Within SevenNet-0 (machine-learned potential), WRu$_{4}$Al$_{3}$ [Pmmm] is found to have a min. optical phonon freq. at Γ (imag. as negative) of 57.29 cm-1.
Within PET-MAD-S 1.6 (machine-learned potential), BGa$_{3}$P$_{3}$Sb [P3m1] is found to have a min. optical phonon freq. at Γ (imag. as negative) of 47.95 cm-1.